First-principles data

HSE gives Mn2GeI6 (C2/m, monoclinic) a total magnetic moment per atom of 1.1 Bohr magnetons per atom.